Computed values

rev-vdW-DF2 run on amorphous InGaZnO4 with 6.9 OH per nm², band of the Ga-O stretch of O bonded to Ga and Si (mixed with the Si-O stretch of O bonded to Ga and Si; one mode per cell) at the reacting site before the step O-H* + O-SiH3* → (O)2SiH2* + H2 (earlier: SiH3(NiPr2) binds at O-H and loses NiPr2 as HNiPr2), 1.2 nm² cell (remark: such values missed their lab check in r2SCAN+rVV10; one small patch, and a learned potential made the glass) finished: band position (harmonic approximation) = 502 cm⁻¹
r2SCAN+rVV10 run on SiO₂(101) (α-cristobalite, 4.9 single silanols/nm²), band of the symmetric C-H stretch of CH3 bonded to C (one mode per cell) at the reacting site after the step O-H* + Hf(MeCp)2Me(OMe) → O-Hf(MeCp)Me(OMe)* + MeCpH, cell area 1.6 nm² (remark: such values missed their lab check in r2SCAN+rVV10; the product may have lower forms) finished: band position (harmonic approximation) = 3015 cm⁻¹, ν_anh (Morse estimate) = 2885 cm⁻¹, harmonic wavenumber with deuterium substituted for hydrogen = 2168 cm⁻¹
RPBE at r2SCAN's lattice run on wurtzite AlN in P63mc, B on Al's site next to Ga on Al's site, charge +1, C1 symmetry, local vibrational mode: the 2nd highest of 2 finished: harmonic wavenumber ν̃ = 959 cm⁻¹
rev-vdW-DF2 run on otherwise H-passivated Si(001)-(2×1) surface, band of the rock of GeH2 bonded to two Ge (mixed with the rock of GeH3 bonded to Ge; one mode per cell) at the reacting site after the step Ge2H6(g) → Ge2H5* + H* (at the two atoms of one dimer (bare Ge and bare Ge)), cell area 2.4 nm² (remark: the product may have lower forms) finished: band position (harmonic approximation) = 304 cm⁻¹
rev-vdW-DF2 run on β-Si₃N₄(0001) with NH₂ and NH coverages of 6.0 and 6.0 nm⁻², band of the rock of NH2 bonded to Si (mixed with the twist of NH2 bonded to Hf and Si; the higher in wavenumber of 2 such; one mode per cell) at the reacting site after the step N-H* + N-Hf(NH2)3* → (N)2Hf(NH2)2* + NH3 (earlier: HfCl4 binds at N-H and loses Cl as HCl, then NH3 replaces the grafted group's Cl with NH2, releasing HCl (three times)), cell area 1.5 nm² (remark: such values missed their lab check in r2SCAN+rVV10; the product may have lower forms) finished: band position (harmonic approximation) = 938 cm⁻¹
rev-vdW-DF2 run on Ge(100)-(2×1), with one SH and one H on each dimer, and every SH on the same side of the row, band of the Ge-H stretch of GeH bonded to three Ge (one mode per cell) at the reacting site before the step S-H* + MoO2Cl2 → S-MoO2Cl* + HCl, 1.3 nm² cell finished: band position (harmonic approximation) = 1959 cm⁻¹
HSE06 at r2SCAN's lattice run on zinc-blende CdTe in F-43m, vacancy of Te next to interstitial H, charge +1, C2v symmetry, local vibrational mode: the 3rd highest of 3, a bend or wag of H across its bonds to Cd and Cd finished: harmonic frequency calculated in the 64-atom host supercell with one k-point = 492 cm⁻¹
r2SCAN run on α-alumina in R-3c, nearest-neighbor Zr_Al–N_O pair, charge 0, C1 symmetry, local vibrational mode: the only one, mainly a stretch of Zr-N (remark: its lab check passed, but had no case like this) finished: harmonic wavenumber ν̃ = 976 cm⁻¹, localised-mode wavenumber in the harmonic approximation for ¹⁵N rather than ¹⁴N on the defect's N site = 951 cm⁻¹
rev-vdW-DF2 run on hydroxylated (-111) surface of monoclinic HfO₂ with 2.3 terminal OH/nm² and 2.3 bridging OH/nm², band of the antisymmetric Mo-F stretch of F bonded to Mo (one mode per cell) at the reacting site after the step O-H* + MoF6 → O-MoF5* + HF, cell area 1.3 nm² (remark: such values missed their lab check in r2SCAN+rVV10; other bonds also changed, which the equation doesn't show; the product may have lower forms) finished: band position (harmonic approximation) = 621 cm⁻¹
r2SCAN run on molybdenite (molybdenum disulfide) in P6₃/mmc, nearest-neighbor P_S–O_S pair, 2H polytype, at the measured lattice, charge -1, C3v symmetry, local vibrational mode: the 2nd highest of 3, 2-fold degenerate (remark: may lie within the host's longitudinal optical band) finished: harmonic wavenumber ν̃ = 486 cm⁻¹
RPBE at r2SCAN's lattice run on wurtzite GaN in P63mc, Fe on Ga's site next to interstitial Be, charge +1, Cs symmetry, local vibrational mode: the highest of 7 finished: harmonic wavenumber ν̃ = 922 cm⁻¹
PBEsol run on bare Mo(110) surface, band of the antisymmetric deformation of CH3 bonded to two Mo and Pt (the lower in wavenumber of 2 such; one mode per cell) at the reacting site after the step Pt(MeCp)Me3 → Pt(MeCp)Me2* + Me*, cell area 1.1 nm² (remark: such values missed their lab check in r2SCAN+rVV10; other bonds also changed, which the equation doesn't show; the product may have lower forms) finished: band position (harmonic approximation) = 1280 cm⁻¹
rev-vdW-DF2 run on bare Ru(0001), band of the bend of CH bonded to two C and Co (mixed with the C-C stretch of CH bonded to two C and Co; the 4th highest in wavenumber of 6 such; 2 modes per cell) at the reacting site after the step CoCp(CO)2 → Co(C5H5)(CO)* + CO*, 1.0 nm² cell (remark: such values missed their lab check in r2SCAN+rVV10; the product may have lower forms) finished: intensity-weighted mean harmonic frequency = 987 cm⁻¹
HSE06 at r2SCAN's lattice run on zinc-blende indium phosphide, nearest-neighbor N_P–Be_In pair, charge +2, Cs symmetry, local vibrational mode: the 3rd highest of 9 found about its light atoms, an asymmetric P-Be-P stretch finished: harmonic frequency calculated in the 64-atom host supercell with one k-point = 590 cm⁻¹
rev-vdW-DF2 run on bare Ir(111) surface, band of the rock of CH3 bonded to Ga (mixed with the rock of CH3 bonded to Ir; the highest in wavenumber of 3 such; one mode per cell) at the reacting site after the step GaMe3 → GaMe2* + Me*, cell area 1.0 nm² (remark: such values missed their lab check in r2SCAN+rVV10; the product may have lower forms) finished: band position (harmonic approximation) = 750 cm⁻¹
RPBE at r2SCAN's lattice run on cubic yttrium oxide, nearest-neighbor v_Y–N_O pair, charge +2, C1 symmetry, local vibrational mode: the 2nd highest of 3, an asymmetric O-N-O stretch (remark: its lab check passed, but had no case like this) finished: harmonic wavenumber ν̃ = 1175 cm⁻¹
HSE06 at r2SCAN's lattice run on cubic scandium oxide in Ia-3, N_O, charge +4, C1 symmetry, local vibrational mode: the highest of 2 (remark: its lab check passed, but had no case like this) finished: harmonic wavenumber ν̃ = 1172 cm⁻¹